Computed values

Q: What does r2SCAN+D3(BJ) give for 3R-tantalum(IV) sulfide (R3m) (-3% strain along the [0001] axis, no transverse cell relaxation)?
A: The calculated energy gap is 0.00 eV.

Task: estimate the DD-r2SCANH result for tellurium dioxide (Pmc21).
Answer: calculated energy gap 5.15 eV
Measurements on TeO2 (α, P41212) find an optical gap of 3.75 eV.

Task: estimate the GW (G₀W₀@r2SCAN) result for MgHgS2 (R3m).
Answer: calculated energy gap 1.80 eV

Task: estimate the LDA+SOC result for Hf3Rh2Ti (P4mm) ((001) biaxial strain, ε_∥ = -2.25%, ε_⊥ = 0).
Answer: calculated energy gap 0.00 eV